Calculated properties

* ordered In₀.₇₅Al₀.₂₅Sb in I-42m, indium-site tin, site 4d at 0 0.5 0.25: DD-RSH-CAM transition level above valence band (+1/0) 0.91 eV, transition level below conduction band (+1/0) 0.00 eV